Computed values

* amorphous InGaZnO4 (cooled at 270 K/ps), O atom (bonded to 2 In and 1 Zn; 2.77 Å from the defect) at an O vacancy holding one H (charge +1; as H on metal; the missing O was bonded to 2 In and 1 Ga; nearest metals Ga at 1.9 Å, In at 2.3 Å, In at 2.6 Å, Zn at 2.8 Å and In at 3.1 Å): r2SCAN (remark: such values missed their lab check; a learned potential made the glass) C_Q (e²qQ/h) of ¹⁷O 5.68 MHz, electric field gradient asymmetry parameter 0.49
* amorphous In-Zn oxide (In:Zn = 2:1), O atom (bonded to 3 In; to 4 In without the defect; 3.09 Å from the defect) at an O vacancy holding two H (charge 0; as two H on metals; the missing O was bonded to 4 In; nearest metals In at 2.1 Å, In at 2.2 Å, In at 2.7 Å, In at 3.0 Å and In at 3.5 Å): LAK on r2SCAN geometries (remark: such values missed their lab check; a learned potential made the glass; the structure isn't a minimum in HSE06; the sign means little, as η is near 1) C_Q (e²qQ/h) of ¹⁷O 3.33 MHz
* amorphous indium gallium zinc oxide with an atomic ratio of In:Ga:Zn = 5:1:6, O atom (bonded to 2 In and 1 Zn at 1.95 to 2.14 Å), melt-quench model no. 2, without defects: HSE06 on r2SCAN geometries (remark: such values missed their lab check; a learned potential made the glass) C_Q (e²qQ/h) of ¹⁷O 5.03 MHz
* amorphous Ga-Zn-O with Ga:Zn = 2:1, O atom (bonded to 2 Ga and 1 Zn; 2.73 Å from the defect) at an O vacancy holding two H (charge 0; as two H on metals; the missing O was bonded to 3 Ga; nearest metals Ga at 1.9 Å, Ga at 2.0 Å, Ga at 2.4 Å, Ga at 3.3 Å and Ga at 3.4 Å): r2SCAN (remark: such values missed their lab check; a learned potential made the glass; the sign means little, as η is near 1) C_Q (e²qQ/h) of ¹⁷O -3.40 MHz, electric field gradient asymmetry parameter 0.96